Calculated properties

Q: What does HSE03 give for FeGa₅La (space group P4/mmm) (remark: not the ground state; doubtful)?
A: The mean density of states in a window of roughly ±0.2 eV centred on E_F is 0.357 states/eV per atom.

Task: estimate the PBEsol+SOC result for PuS (space group Pm-3m).
Answer: mean density of states in a window of roughly ±0.2 eV centred on E_F 1.735 states/eV per atom, largest single-site spin moment (m_max) 5.180 μ_B and largest single-atom μ_orb (magnitude) 2.138 μ_B

Q: What does HSE06 give for Al₃Co₃MoW (space group Pmm2)?
A: The mean density of states in a window of roughly ±0.2 eV centred on E_F is 0.217 states/eV per atom, the spin polarization around the Fermi energy is 22.50 % and the largest single-site spin moment (m_max) is 2.071 μ_B.

Task: estimate the r2SCAN result for HfTe₃ (space group Cmcm).
Answer: mean density of states in a window of roughly ±0.2 eV centred on E_F 0.251 states/eV per atom

Task: estimate the r2SCAN result for PtIn7 (space group Fm-3m).
Answer: mean density of states in a window of roughly ±0.2 eV centred on E_F 0.477 states/eV per atom

Q: What does PBEsol give for NiAg2CuO4 (space group P2/m) (+1% biaxial strain in the (001) plane)?
A: The mean density of states in a window of roughly ±0.2 eV centred on E_F is 0.550 states/eV per atom, the spin polarization around the Fermi energy is -20.03 % and the largest single-site spin moment (m_max) is 0.445 μ_B.

Task: estimate the r2SCAN+D3(BJ) result for AgSb₂Te₄ (space group R-3m) (remark: doubtful).
Answer: mean density of states in a window of roughly ±0.2 eV centred on E_F 0.427 states/eV per atom

Task: estimate the mBEEF result for L12 Pd₃Ti (space group Pm-3m) (+1.2% isotropic strain within the (111) plane) (remark: doubtful: the average over energy may be far from the value at the Fermi level itself, and can even change the other way).
Answer: mean density of states in a window of roughly ±0.2 eV centred on E_F 0.413 states/eV per atom and Fermi velocity averaged over the Fermi surface 2.473 10⁵ m/s

Q: What does r2SCAN+rVV10 give for AgCu₅Ni (space group R3m) (+2% equibiaxial strain in (0001), other strain components zero)?
A: The mean density of states in a window of roughly ±0.2 eV centred on E_F is 0.437 states/eV per atom.

Q: What does PBEsol give for Ba₂P₂Tl (space group Cmc2₁) (remark: doubtful)?
A: The mean density of states in a window of roughly ±0.2 eV centred on E_F is 0.305 states/eV per atom.

Task: estimate the TPSS result for O₂Sb (space group I4₁/amd).
Answer: mean density of states in a window of roughly ±0.2 eV centred on E_F 0.219 states/eV per atom

Task: estimate the HSE06 result for Al₂IrMn₂PtZn₂ (space group P-4m2).
Answer: mean density of states in a window of roughly ±0.2 eV centred on E_F 0.282 states/eV per atom, spin polarization around the Fermi energy -12.97 % and largest single-site spin moment (m_max) 4.152 μ_B

Task: estimate the SOGGA11 result for Co₂ScTi₄Y (space group Pm) (at 10 GPa) (remark: doubtful: the average over energy may be far from the value at the Fermi level itself, and can even change the other way).
Answer: mean density of states in a window of roughly ±0.2 eV centred on E_F 1.203 states/eV per atom

Q: What does PBEsol give for InPSTe2 (space group Imm2) (at 0.5 GPa) (remark: doubtful: it relaxed to a cell whose proportions differ from the given one's by over 8%)?
A: The mean density of states in a window of roughly ±0.2 eV centred on E_F is 0.422 states/eV per atom.

Task: estimate the HISS result for Ru₂Sc (space group Fd-3m).
Answer: mean density of states in a window of roughly ±0.2 eV centred on E_F 0.457 states/eV per atom, shear modulus (VRH average) 48.53 GPa, Hill-averaged Young's modulus 135.5 GPa, C11 263.2 GPa, C12 192.9 GPa and C44 60.22 GPa

Q: What does r2SCAN+D4 give for AuCu₂La (space group Amm2)?
A: The mean density of states in a window of roughly ±0.2 eV centred on E_F is 0.475 states/eV per atom.